Pt7Cu deposited on β-Ga2O3(100) / r²SCAN with HSE06 band edges (remark: this method failed its lab check) / ΦBn: 1.25 eV / ΦBp: 2.93 eV
RuGa deposited on GaAs(110) / r²SCAN with HSE06 band edges (remark: this method failed its lab check) / ΦBn: 0.84 eV / ΦBp: 0.38 eV
Ba2ZrS4(001) covered by CuTe(001) / r²SCAN+rVV10 with HSE06 band edges (remark: this method failed a lab check: a barrier's change between two metals on one substrate) / ΦBn: 0.82 eV / ΦBp: 0.54 eV
CuAlS2(103) covered by SrPd2(111) / r²SCAN+rVV10 with HSE06 band edges (remark: this method failed a lab check: a barrier's change between two metals on one substrate) / ΦBn: 1.86 eV / ΦBp: 1.27 eV
Nb2O5(100) covered by hexagonal YSi2(10-11) / r²SCAN+rVV10 with HSE06 band edges (remark: this method failed a lab check: a barrier's change between two metals on one substrate) / ΦBn: 0.30 eV / ΦBp: 3.81 eV
P42/mnm IrO2(110) on Fm-3m K2PtCl6(100) / r²SCAN+rVV10 with HSE06 band edges (remark: this method failed a lab check: a barrier's change between two metals on one substrate) / ΦBn: 0.61 eV / ΦBp: 2.32 eV
MoN deposited on 4H-SiC(0001) / r²SCAN with HSE06 band edges (remark: this method failed its lab check) / ΦBn: 1.56 eV / ΦBp: 1.57 eV
Ru2P deposited on 6H-SiC(0001) / r²SCAN with HSE06 band edges (remark: this method failed its lab check) / ΦBn: 1.24 eV / ΦBp: 1.66 eV
BAs(110) covered by CoSn2(110) / r²SCAN+rVV10 with HSE06 band edges (remark: this method failed a lab check: a barrier's change between two metals on one substrate) / ΦBn: 1.44 eV / ΦBp: 0.31 eV
P63/mmc MnAs(10-10) on P21/c SrNb2O6(010) / r²SCAN+rVV10 with HSE06 band edges (remark: this method failed a lab check: a barrier's change between two metals on one substrate) / ΦBn: 0.85 eV / ΦBp: 3.66 eV
ScSb on 3C-SiC(110) / r²SCAN with HSE06 band edges (remark: this method failed its lab check) / ΦBn: 0.61 eV / ΦBp: 1.61 eV
BaB2Se6(001) covered by HfSi(001) / r²SCAN+rVV10 with HSE06 band edges (remark: this method failed a lab check: a barrier's change between two metals on one substrate) / ΦBn: 1.12 eV / ΦBp: 1.47 eV
K2PdCl4(001) covered by IrO2(110) / r²SCAN+rVV10 with HSE06 band edges (remark: this method failed a lab check: a barrier's change between two metals on one substrate) / ΦBn: 2.17 eV / ΦBp: 0.88 eV
MoIr on Ga2AsSb(001) / r²SCAN with HSE06 band edges (remark: this method failed its lab check) / ΦBn: 0.18 eV / ΦBp: 0.23 eV
P63/mmc Ru(10-10) on I4/mmm Ba2ZrO4(001) / r²SCAN+rVV10 with HSE06 band edges (remark: this method failed a lab check: a barrier's change between two metals on one substrate) / ΦBn: 1.11 eV / ΦBp: 3.50 eV
NbRuSb(110) covered by LaRh2(110) / r²SCAN+rVV10 with HSE06 band edges (remark: this method failed a lab check: a barrier's change between two metals on one substrate) / ΦBn: 0.48 eV / ΦBp: 0.51 eV
HfIr3 deposited on Ge(111) / r²SCAN with HSE06 band edges (remark: this method failed its lab check) / ΦBn: 0.70 eV / ΦBp: -0.04 eV
CaTe(100) covered by Pt2Si(100) / r²SCAN+rVV10 with HSE06 band edges (remark: this method failed a lab check: a barrier's change between two metals on one substrate) / ΦBn: 0.85 eV / ΦBp: 1.17 eV
NbAu2 on ZnO(10-10) / r²SCAN with HSE06 band edges (remark: this method failed its lab check) / ΦBn: -0.31 eV / ΦBp: 2.81 eV
Mg deposited on InAlP2(110) / r²SCAN with HSE06 band edges (remark: this method failed a lab check: a barrier's change between two contacts on one III–V crystal; this method failed a lab check: a barrier's change between two nitrides or other such compounds on Si or Ge) / ΦBn: 0.68 eV / ΦBp: 1.55 eV
Ag(111)/polar orthorhombic hafnia-structured HfO2(110) / r²SCAN+rVV10 with HSE06 band edges / ΦBn: 2.95 eV
Co2Si on O-terminated diamond(001) / r²SCAN with HSE06 band edges (remark: this method failed its lab check) / ΦBn: 2.57 eV / ΦBp: 2.72 eV
Nb3Pb on diamond(001) / r²SCAN with HSE06 band edges (remark: this method failed its lab check) / ΦBn: 4.06 eV / ΦBp: 1.23 eV
ZnSnSb2(110) covered by TiAl3(101) / r²SCAN+rVV10 with HSE06 band edges (remark: this method failed a lab check: a barrier's change between two metals on one substrate) / ΦBn: 0.22 eV / ΦBp: 0.14 eV